Compound & Symmetry & Method & Remark & E_f [eV atom⁻¹] \\
\hline
Ba2CuPdGe6 & Amm2 & r2SCAN & - & -0.48 \\
LaSc₂Ga₂ & I4/mmm & LAK & doubtful: it includes the strain energy of another functional's geometry & -0.55 \\
MgLa2N2 & I4/mmm & WC & doubtful: it includes the strain energy of another functional's geometry & -1.27 \\
SrRhSn & P4/nmm & HSE06 & - & -0.73 \\